[transition-state theory on r2SCAN+rVV10] amorphous HfO2 with 6.7 OH per nm², tetrakis(tert-butoxo)hafnium adsorbed, 2.39 nm² cell (remark: not checked against measurements; one patch of a glass that a learned potential made): Arrhenius activation energy of molecular desorption at 250 °C = 2.39 eV, log10 of the desorption prefactor of the molecularly adsorbed species in s⁻¹ at 250 °C = 25.4, log10 of the first-order rate constant for molecular desorption in s⁻¹ at 150 °C = -3.1, log10 of the first-order rate constant for molecular desorption in s⁻¹ at 250 °C = 2.4, log10 of the first-order rate constant for molecular desorption in s⁻¹ at 350 °C = 6.1, log10 of the first-order rate constant for molecular desorption in s⁻¹ at 450 °C = 8.7